DFT results

| Crystal | Case | Method | Remark | Result |
|---|---|---|---|---|
| a Si dangling bond (backed by two Si and one O) near the interface of SiO2 on Si(001) (model 3) | 0.7 Å into the Si from interface 2, total charge 0, reaction: Si• + H2O → Si-OH + H | LC-ωPBE | one path at one site in one model; the released atom ends up bonded, not free; an end point may not be fully relaxed; not checked against measurements | EIS relative to neutral DB + H2O(g) 1.07 eV |
| Ga dangling bond with two As and one O back-bond near the Al2O3/cation-terminated In0.5Ga0.5As(001) interface | 0.5 Å into the In0.5Ga0.5As from interface 1, the upper cation-terminated (001) face of In0.5Ga0.5As against Al2O3, total charge 0, reaction: Ga• + H2O → Ga-OH + H | DFT-HSE06 | one path at one site in one model; the dangling bond's spin starts on another atom; the released atom ends up bonded, not free; the reactants have a lower arrangement; not checked against measurements | EIS relative to neutral DB + H2O(g) -0.33 eV |
| Si3≡Si• dangling bond near the HfSiO4/Si(001) interface | 0.6 Å into the Si from interface 1, the upper (001) face of Si against HfSiO4, total charge 0, reaction: Si• + H2O → Si-OH + H | DFT-r2SCAN | one path at one site in one model; the released atom ends up bonded, not free; an end point may not be fully relaxed; the path dips below its start; the reactants have a lower arrangement; not checked against measurements | EIS relative to neutral DB + H2O(g) -0.14 eV |
| Ge3≡Ge• dangling bond near the Al2O3/Ge(001) interface | 0.6 Å into the Ge from interface 2, the lower (001) face of Ge against Al2O3, total charge 0, reaction: Ge• + H2O → Ge-OH + H | LC-ωPBE | one path at one site in one model; the bonds that change differ from those named; the released atom ends up bonded, not free; not checked against measurements | EIS relative to neutral DB + H2O(g) -0.20 eV; ETS − E(DB⁰) − E(H2O, gas) 0.01 eV |
| N3≡Si• dangling bond near the Si3N4/Al0.25Ga0.75N polar-face interfaces | 1.0 Å into the amorphous Si3N4 from interface 2, the N face, (000-1), of Al0.25Ga0.75N against Si3N4, total charge 0, reaction: Si• + H2O → Si-OH + H | DFT-r2SCAN | one path at one site in one model; the released atom ends up bonded, not free; not checked against measurements | EIS relative to neutral DB + H2O(g) -0.23 eV; ETS − E(DB⁰) − E(H2O, gas) 0.87 eV; ΔEFS vs. DB⁰ + H2O(g) 0.07 eV |
| threefold-coordinated Ge with two Si and one Ge neighbours and an unpaired dangling bond, near SiO2 on relaxed Si0.25Ge0.75(001) | 1.4 Å into the Si0.25Ge0.75 from interface 1, total charge 0, reaction: Ge• + H2O → Ge-OH + H | DFT-HSE06 | one path at one site in one model; the released atom ends up bonded, not free; not checked against measurements | EIS relative to neutral DB + H2O(g) 0.15 eV; ETS − E(DB⁰) − E(H2O, gas) 1.68 eV; ΔEFS vs. DB⁰ + H2O(g) 0.73 eV |
| a Si dangling bond (backed by three C) near the interface of nitrided SiO2 on the polar faces of 4H-SiC | 0.7 Å into the 4H-SiC from interface 1, the Si face, (0001), of 4H-SiC against nitrided SiO2, total charge 0, reaction: Si• + H2O → Si-OH + H | RPBE | one path at one site in one model; the bonds that change differ from those named; not checked against measurements | EIS relative to neutral DB + H2O(g) 0.37 eV; ETS − E(DB⁰) − E(H2O, gas) 1.19 eV; ΔEFS vs. DB⁰ + H2O(g) 0.69 eV |